Calculations on the V_O-2H complex in a-InGaZnO with In:Ga:Zn = 1:1:4 with HISS (remark: a learned potential made the glass; not checked against measurements) yield a s.d. among sites of the barrier for the easiest single hop taking two metal-bound hydrogen atoms to one metal-bound hydrogen atom and an OH group (defect charge 0) of 0.28 eV and a SD over sites of the lowest one-hop barrier, H moving among the metal atoms, q = 0 of 0.51 eV.

With hybrid DFT (HSE06), we obtain for an O vacancy holding one H in amorphous In-Ga-Zn oxide (In:Ga:Zn = 2:1:1) (remark: a learned potential made the glass; not checked against measurements) a σ over sites of the lowest single-hop barrier for metal-bonded H to hydroxyl, charge +1 of 0.29 eV and a SD over sites of the lowest one-hop barrier, H moving among the metal atoms, q = +1 of 0.56 eV.

With DFT (r2SCAN), we obtain for H_O in a-GaZnO (Ga:Zn = 1:5) (remark: a learned potential made the glass; not checked against measurements) a σ over sites of the lowest single-hop barrier for metal-bonded H to hydroxyl, charge +1 of 0.24 eV and a SD over sites of the lowest one-hop barrier, H moving among the metal atoms, q = +1 of 0.59 eV.

With hybrid DFT (HSE06), we obtain for an O vacancy in amorphous InGaZnO4 (cooled at 270 K/ps) (remark: a learned potential made the glass; not checked against measurements) a σ(E$_{m}$,min) over sites, single vacancy hop, q = +2 of 0.32 eV.